Calculated properties

Hf2O in Pnnm was studied in r2SCAN, where its shear modulus equals 119 GPa and its Young's modulus E equals 293 GPa.
Within PBEsol, Zr2Co in I4/mcm is found to have a shear modulus of 25 GPa and a Young's modulus E of 70 GPa.
strontium orthoborate (Sr3(BO3)2) in R-3c was studied in r2SCAN, where its shear modulus equals 20 GPa and its Young's modulus E equals 56 GPa.
Within r2SCAN, CuGaSeS in I2_12_12_1 is found to have a shear modulus of 35 GPa and a Young's modulus E of 92 GPa.